Simulation summary

| Crystal | Symmetry | Theory | Result |
|---|---|---|---|
| Mg-Pd-Sn compound Mg4Pd3Sn8 | P-4m2, tetragonal | r²SCAN | unscreened Drude plasma frequency ħω_p 4.91 eV; minimum unscreened ħω_p over polarizations 3.84 eV; energy of the lowest-lying plasmon 13.47 eV; plasmonic quality factor −ε1/ε2 at 633 nm 0.61; total solar absorptance of an opaque surface 26 %; luminous transmittance T_lum for a 10 nm thin film 18 % |
| CaLaPd4Si4 (calcium lanthanum palladium silicide) | P4/mmm, tetragonal | r²SCAN | unscreened Drude plasma frequency ħω_p 4.80 eV; minimum unscreened ħω_p over polarizations 4.54 eV; energy of the lowest-lying plasmon 14.72 eV; plasmonic quality factor −ε1/ε2 at 633 nm 0.79; total solar absorptance of an opaque surface 38 %; luminous transmittance T_lum for a 10 nm thin film 49 % |
| V3Mn4Al | Pmmm | r²SCAN | unscreened Drude plasma frequency ħω_p 3.78 eV; minimum unscreened ħω_p over polarizations 3.59 eV; energy of the lowest-lying plasmon 16.13 eV; total solar absorptance of an opaque surface 47 %; luminous transmittance T_lum for a 10 nm thin film 22 %; energy width ΔE of the hyperbolic window 0.00 eV |
| Sc-Ir-Ga compound ScIr2Ga | Fm-3m, cubic | r²SCAN | unscreened Drude plasma frequency ħω_p 2.24 eV; energy of the lowest-lying plasmon 15.14 eV; total solar absorptance of an opaque surface 46 %; luminous transmittance T_lum for a 10 nm thin film 19 %; interband ε2 averaged over 800–2500 nm 32 |
| Sc-Pd-Pt compound Sc2PdPt | Fm-3m, cubic | r²SCAN | unscreened Drude plasma frequency ħω_p 6.07 eV; energy of the lowest-lying plasmon 11.01 eV; plasmonic quality factor −ε1/ε2 at 633 nm 0.91; total solar absorptance of an opaque surface 37 %; luminous transmittance T_lum for a 10 nm thin film 56 %; interband ε2 averaged over 800–2500 nm 20 |
| Ba-Sr-Ag compound BaSr2Ag2 | P4/mbm, tetragonal | r²SCAN | unscreened Drude plasma frequency ħω_p 2.11 eV; minimum unscreened ħω_p over polarizations 1.98 eV; energy of the lowest-lying plasmon 4.07 eV; transparency bandwidth above the plasmon resonance 0.00 eV; plasmonic quality factor −ε1/ε2 at 633 nm 0.49; total solar absorptance of an opaque surface 38 % |
| Ti-Ir-Cu compound Ti6Ir5Cu | Cmmm, orthorhombic | r²SCAN | unscreened Drude plasma frequency ħω_p 4.19 eV; minimum unscreened ħω_p over polarizations 3.68 eV; energy of the lowest-lying plasmon 13.61 eV; total solar absorptance of an opaque surface 43 %; luminous transmittance T_lum for a 10 nm thin film 21 %; energy width ΔE of the hyperbolic window 0.00 eV |
| Mg-Zr compound Mg7Zr | P-6m2, hexagonal | r²SCAN | unscreened Drude plasma frequency ħω_p 4.09 eV; minimum unscreened ħω_p over polarizations 3.90 eV; energy of the lowest-lying plasmon 11.66 eV; plasmonic quality factor −ε1/ε2 at 633 nm 0.69; total solar absorptance of an opaque surface 31 %; luminous transmittance T_lum for a 10 nm thin film 24 % |